Calculated properties

| formula | system | method | linear CTE at 300 K (MD, universal potential) [ppm/K] |
|---|---|---|---|
| double perovskite barium lutetium tantalate | temperature: 3200 | PET-MAD, by classical dynamics at 300 K | 9.2 |